First-principles data

TiN deposited on InAs(110) by r2SCAN with HSE06 band edges (remark: this method failed a lab check: a barrier's change between two contacts on one III–V crystal; this method failed a lab check: a barrier's change between two nitrides or other such compounds on Si or Ge) -> φ_Bn -0.395 eV, φ_Bp 0.645 eV
I4/mcm Ta2Si(101) on Pmc21 AlGaN2(110) [wurtzite (10-10)] by r2SCAN+rVV10 with HSE06 band edges (remark: this method failed a lab check: a barrier's change between two metals on one substrate) -> φ_Bn 1.75 eV, φ_Bp 2.64 eV